Computed values

* V$_{2}$Sn(100) slab (space group I4/mmm, tetragonal), thickness t = 6.5 Å: HSE06 hybrid DFT work function Φ 3.77 eV
* Rh$_{2}$Ni$_{3}$, slab model of the (0001) surface, ~10 Å thick ({111} of the parent cubic lattice), outermost Ni replaced by Co: GGA-PBEsol work function Φ 5.07 eV